Computed values

1. clean Si-Co-Si trilayer-terminated CoSi2(111), surface Co atom (bonded to 7 Si, and to C of the adsorbate; 0.3 Å below the adsorbate-free surface's top heavy atom) beside reacted Co(CO)3(NO) (split into C2CoNO3 (on Co and Si) and CO (on Co)), coverage 0.91 per nm²: r²SCAN ΔSCF on r²SCAN+rVV10 geometries (remark: its lab check passed, but had no case like this; its calibration, in a metal, may not carry over; other products may be lower) Co 2p3/2 BE (vs. E_F, one-point calibration to experiment) 779.08 eV
2. bare (0001)-oriented cobalt surface, surface Co atom (bonded to 9 Co, and to O of the adsorbate; 0.2 Å above the adsorbate-free surface's top heavy atom) beside intact adsorbed MeOH, coverage 1.19 per nm²: r²SCAN ΔSCF on r²SCAN+rVV10 geometries (remark: its calibration, in a metal, may not carry over; about the mean of a spin-split line) Co 2p3/2 BE (vs. E_F, one-point calibration to experiment) 778.32 eV
3. clean C54-TiSi2(001), Co atom (bonded to H and 2 C, and to 2 Si and Ti of the surface) of intact adsorbed CoCp2, coverage 0.64 per nm²: r²SCAN ΔSCF on r²SCAN+rVV10 geometries (remark: its lab check passed, but had no case like this; the thin slab distorts; the surface is metastable, as it has a lower form; partly dissociated, with a bond stretched by over 18%; its calibration, in a metal, may not carry over; less sure for a transition metal in a compound) Co 2p3/2 BE (vs. E_F, one-point calibration to experiment) 778.09 eV
4. Ir(111)-(2×2)-O (θ = 1/4, fcc sites), Co atom (in C6H5CoO; bonded to 6 C, and to 2 Ir of the surface) of reacted CoCp(CO)2 (split into C6H5CoO (on Ir) and CO (on Ir)), coverage 0.98 per nm²: RPBE ΔSCF on r²SCAN+rVV10 geometries (remark: its lab check passed, but had no case like this; its calibration, in a metal, may not carry over; other products may be lower; less sure for a transition metal in a compound) Co 2p3/2 BE (vs. E_F, one-point calibration to experiment) 778.86 eV
5. bare NiAl(110), Co atom (bonded to 3 C and N, and to Al of the surface) of intact adsorbed Co(CO)3(NO), coverage 1.08 per nm²: r²SCAN ΔSCF on r²SCAN+rVV10 geometries (remark: its lab check passed, but had no case like this; its calibration, in a metal, may not carry over; less sure for a transition metal in a compound) Co 2p3/2 BE (vs. E_F, one-point calibration to experiment) 779.68 eV
6. bare (110)-oriented molybdenum surface, Co atom (in C5H5Co; bonded to 5 C, and to 4 Mo of the surface) of the adsorbed product of the step Co(C5H5)(CO)* → Co(C5H5)* + CO* (earlier: CoCp(CO)2 dissociates at its bond to CO), coverage 0.89 per nm²: RPBE ΔSCF on r²SCAN+rVV10 geometries (remark: its lab check passed, but had no case like this; its calibration, in a metal, may not carry over; the product may have lower forms; less sure for a transition metal in a compound) Co 2p3/2 BE (vs. E_F, one-point calibration to experiment) 778.63 eV
7. pristine p(2×2)-reconstructed Si(100) with buckled dimers, Co atom (bonded to 6 C, and to Si of the surface) of intact adsorbed CoCp(CO)2, coverage 0.85 per nm²: HSE06 ΔSCF on r²SCAN+rVV10 geometries (remark: its lab check passed, but had no case like this; partly dissociated, with a bond stretched by over 18%; its calibration, in a metal, may not carry over; less sure, as electrons probably drifted into a level that the hole pulls down; less sure for a transition metal in a compound) Co 2p3/2 core-level binding energy (CLBE, from the surface's pre-adsorption vacuum level, aligned to one measured peak) 786.23 eV
8. O-precovered Ru(0001) (0.25 ML, hcp sites, 2×2), Co atom (bonded to 10 C) of intact adsorbed CoCp2, coverage 0.99 per nm²: RPBE ΔSCF on r²SCAN+rVV10 geometries (remark: its lab check passed, but had no case like this; its calibration, in a metal, may not carry over; less sure for a transition metal in a compound) Co 2p3/2 BE (vs. E_F, one-point calibration to experiment) 779.47 eV
9. bare RuAl(110), Co atom (in C2CoNO3; bonded to 2 C and N, and to 2 Al of the surface) of reacted Co(CO)3(NO) (split into C2CoNO3 (on Al and Ru) and CO (on Ru)), coverage 1.00 per nm²: PBEsol ΔSCF on r²SCAN+rVV10 geometries (remark: its lab check passed, but had no case like this; its calibration, in a metal, may not carry over; other products may be lower; less sure for a transition metal in a compound) Co 2p3/2 BE (vs. E_F, one-point calibration to experiment) 778.75 eV